Compound, Space group, Case, Method, Remark, Result
Ta(NH₃)F₅(ads) → TaF₅(ads) + NH₃(ads) on ε-TaN(101̄1) (N termination), -, -, RPBE//rev-vdW-DF2, -, activation barrier from the adsorbed reactant 0.60 eV
Ru(C6H6)(chd) adsorbed on Al-terminated RuAl(100) precovered with 14.9 Al per nm², -, "1.61 nm² cell, chd: 1,3-cyclohexadiene", RPBE//rev-vdW-DF2, the same calculation in rev-vdW-DF2 missed its lab check on clean surfaces; the layer is metastable, adsorption energy (negative if bound) 0.33 eV; change in adsorption energy from the clean surface (positive if weaker) 0.12 eV
SiClCH₃* → CH₃* + SiCl* on Co/Si-terminated CoSi₂(110), -, -, optB88-vdW//rev-vdW-DF2, not checked against measurements, reaction energy (each species adsorbed separately) -0.04 eV
NbC, Fm3̄m, "vacancy-mediated zinc diffusion, on Nb's site, paired with a vacancy of Nb", RPBE on r2SCAN geometries, not checked against measurements; the ideal crystal is unstable in this method, solute-vacancy binding energy (positive if they attract) -0.07 eV
sublimation In2(C4H7O3)2(Me)4(s) → In2(C4H7O3)2(Me)4(g) (C4H7O3 has SMILES COC(=O)C(C)[O-]), -, "molecular crystal, space group P1, 1 formula unit per primitive cell", rev-vdW-DF2, "this method missed its lab check on differences between like compounds; probably too high, as the crystal has no thermal expansion or disorder; a very soft mode may overstate the entropy and pressure", sublimation entropy at 298 K and 1 bar 288 J/(mol K)
SiH₂Cl on Si-terminated IrSi(011) (cell axes b < a < c) pre-covered with 8.9 Cl/nm², -, 1.57 nm² cell, r2SCAN+rVV10//rev-vdW-DF2, "the same calculation in rev-vdW-DF2 missed its lab check on clean surfaces; the layer rearranges into a higher form than its reference, and a lower one may exist", "formation energy (against SiH4(g), HCl(g) and H2(g)) -1.66 eV; change in adsorption energy from the clean surface (positive if weaker) 1.04 eV"
Si₂CN₄, Aea2, Ni_Si, DD-RSH-CAM, this method missed its lab check on levels, zero phonon line (electron capture at charge -1) 4.39 eV; relaxation energy (electron capture at charge -1) 1.01 eV; mean phonon energy (electron capture at charge -1) 112 meV; classical barrier to nonradiative capture (electron capture at charge -1) 2.83 eV; emission peak if radiative (electron capture at charge -1) 3.38 eV; emission width at 300 K (electron capture at charge -1) 0.80 eV
GaN(0001) with H₂O adsorbed on a quarter of the first-layer Ga atoms and OH on all the others, -, "C atom (in C5H16NSi, which has no bond to the surface; bonded to 3 H and N; one of 2 alike) of reacted SiMe3(NMe2) (turned into C5H16NSi (with H from the slab, with no bond to the surface)), coverage 0.95 per nm²", r2SCAN on r2SCAN+rVV10 geometries, "the slab has an unscreened polarization field; the surface is metastable, as it has a lower form; other products may be lower", "Bader charge of C (ground state) 0.24 e; Bader charge of C (with the core hole, counting its charge) -0.81 e; adsorbate's gain of Bader electrons with the core hole (which overstates the charge transfer) 0.10; range of the initial-state C 1s shifts over the like atoms (highest less lowest) 0.09 eV"
the gas-phase ligand exchange Sn(CH3)4 + Si(CH3)3(N(CH3)2) → Sn(N(CH3)2)(CH3)3 + Si(CH3)4, -, -, transition-state theory with Eckart tunneling on PW6B95-D3(BJ)//ωB97X-D3(BJ), not checked against measurements, "log10 of the rate constant in cm³ molecule⁻¹ s⁻¹ (100 °C, high-pressure limit) -46.1; log10 of the rate constant in cm³ molecule⁻¹ s⁻¹ (200 °C, high-pressure limit) -40.0; log10 of the rate constant in cm³ molecule⁻¹ s⁻¹ (300 °C, high-pressure limit) -36.0; log10 of the rate constant in cm³ molecule⁻¹ s⁻¹ (400 °C, high-pressure limit) -33.1"
NiAl, Pm3̄m, "vacancy-mediated rhenium diffusion, on Al's site, paired with a vacancy of Al", optB86b-vdW on r2SCAN geometries, the same calculation in r2SCAN missed its lab check; an upper bound, activation energy of diffusion at a fixed vacancy concentration 1.71 eV
self-trapped holes (a peroxide at charge +2) in amorphous Ga-Zn oxide (Ga:Zn = 2:1), -, "mean over sites at the top of the valence band, Fermi level at the conduction band minimum, against the perfect film", HISS, "a learned potential made the glass; not checked against measurements, and a related check on crystals missed", formation energy (charge +2) 5.79 eV
bare Si₀.₅Ge₀.₅(100) slab with surface dimers buckled in a p(2 × 2) pattern, -, "C atom (bonded to O and 2 C, and to Ge of the surface) of intact adsorbed acetylacetone (enol), coverage 0.82 per nm²", PBEsol ΔSCF on r2SCAN+rVV10 geometries, one random arrangement of the alloy, "core-level C 1s binding energy (from the vacuum level of the adsorbate-free surface, calibrated to one measured line) 290.58 eV"